DFT results

[r2SCAN on HSE06 geometries] alpha-Al2O3, Ag-on-Al substitution, charge -1, spin 1/2, about C1 symmetry, nucleus: O with 3 Al at 1.80 to 1.92 Å and 1 Ag at 2.27 Å, 2.27 Å from the atom with the most spin (remark: in a test radical the isotropic part was over 25% off the all-electron value): Fermi contact hyperfine coupling a_iso of ¹⁷O = -17.6 MHz, A_dip(¹⁷O) (A∥ = A_iso + 2A_dip) = -9.69 MHz